| formula | space group | case | theory | result |
|---|---|---|---|---|
| Co5Ir | Amm2 | (100) plane strained biaxially by -1% | DFT (PBE) | lattice constant a 4.123 Å; lattice constant b 2.551 Å; lattice constant c 13.03 Å; density 11.80 g/cm³; mean distance to the nearest neighbour 2.468 Å; shortest distance from Co to its first shell of neighbours 2.424 Å |
| Rb4Si2GeCS2 | Cm | +2.4% uniaxial strain along [100] | DFT (PBE) | lattice constant a 14.78 Å; lattice constant b 5.965 Å; lattice constant c 7.400 Å; density 3.079 g/cm³; mean distance to the nearest neighbour 2.577 Å; shortest distance from Si to its first shell of neighbours 1.816 Å |
| MoW3Se8 | Imm2 | - | rVV10 | lattice constant a 3.353 Å; lattice constant b 26.33 Å; lattice constant c 5.809 Å; density 8.283 g/cm³; mean distance to the nearest neighbour 2.571 Å; shortest distance from W to its first shell of neighbours 2.566 Å |
| RbSrLaTeO6 | F-43m | at 1.5 GPa | DFT (PBE) | lattice constant a 8.586 Å; density 5.620 g/cm³; mean distance to the nearest neighbour 2.208 Å; shortest distance from Sr to its first shell of neighbours 3.042 Å; longest distance from Sr to its first shell of neighbours 3.042 Å; change in volume -1.271 % |